Crystal	Symmetry	Theory	Result
Ni4O5	I4/m	r²SCAN+U	mean atomic volume 9.5 Å3/atom
LiLaO2	P21/c	PBE	total magnetic moment per atom 0.00 Bohr magnetons per atom